We ran DFT (PBEsol) on monoclinic ScCu3In2O6 (scandium copper indium oxide) (C2/m, No. 12) (under biaxial strain of -0.8% in the (001) plane) (remark: doubtful) and found that its hole mass (harmonic mean over directions) is 2.797 m_e.
We ran SCAN on monoclinic SnSi2O6 (C2, No. 5) (remark: doubtful) and found that its hole mass (harmonic mean over directions) is 3.021 m_e.
Measurements on Bi2Se3 (R-3m) at ambient pressure find a hole mass of 0.125 m_e. We ran DFT (PBEsol) on orthorhombic bismuth(III) selenide (Pnma, No. 62) (pressure: 3 GPa) (remark: doubtful) and found that its hole mass (harmonic mean over directions) is 0.333 m_e.
When monoclinic CdMnSe2 (cadmium manganese selenide) (Pm, No. 6) is calculated with AM05 (remark: doubtful), the hole mass (harmonic mean over directions) is 0.386 m_e.